Computed values

When Rb2K2Au4SeS3 in #44 is calculated with DFT (LDA) (remark: doubtful: it includes the strain energy of another functional's geometry), the enthalpy of mixing ΔH_mix from the Amm2 end members RbKAu2S2 and RbKAu2Se2 is 2.850 meV/atom.